We ran HSE06 on r²SCAN geometries on an O atom (bonded to 2 In, 1 Ga and 1 Zn at 1.86 to 2.24 Å) in amorphous InGaZnO4 of low density (5.53 g/cm³) (defect-free, quenched sample 5) (remark: such values missed their lab check; a learned potential made the glass) and found that its ¹⁷O QCC (C_Q) is -3.13 MHz.

When an O atom (bonded to 1 In and 3 Zn; 3.82 Å from the defect) at interstitial H (charge +1; as a hydroxyl; nearest metals Zn at 2.5 Å, Zn at 2.6 Å, In at 2.6 Å, In at 2.6 Å and Zn at 2.8 Å) in In-Zn-O in the amorphous phase (In:Zn at. ratio 1:2) is calculated with DFT (r2SCAN) (remark: such values missed their lab check; a learned potential made the glass), the ¹⁷O QCC (C_Q) is 2.01 MHz and the electric field gradient asymmetry parameter is 0.31.

We ran DFT (r2SCAN) on an O atom (bonded to 2 In and 1 Ga; to 3 In and 1 Ga without the defect; 2.27 Å from the defect) at an O vacancy (charge 0; the missing O was bonded to 2 In and 1 Ga; nearest metals In at 1.7 Å, In at 1.8 Å, Ga at 2.2 Å, In at 3.6 Å and Zn at 3.8 Å) in amorphous indium gallium zinc oxide with an atomic ratio of In:Ga:Zn = 10:1:1 (remark: such values missed their lab check; a learned potential made the glass; it may ionize in a larger cell) and found that its ¹⁷O QCC (C_Q) is 5.54 MHz and its electric field gradient asymmetry parameter is 0.49.

We ran LAK on r²SCAN geometries on an O atom (bonded to 2 In, 1 Ga and 1 Zn; to 2 In and 1 Ga without the defect; 2.77 Å from the defect) at interstitial H (charge +1; as a hydroxyl; nearest metals Zn at 2.5 Å, In at 2.7 Å, Zn at 2.7 Å, In at 2.8 Å and Zn at 2.8 Å) in amorphous indium gallium zinc oxide with an atomic ratio of In:Ga:Zn = 3:1:1 (remark: such values missed their lab check; a learned potential made the glass) and found that its ¹⁷O QCC (C_Q) is 2.70 MHz.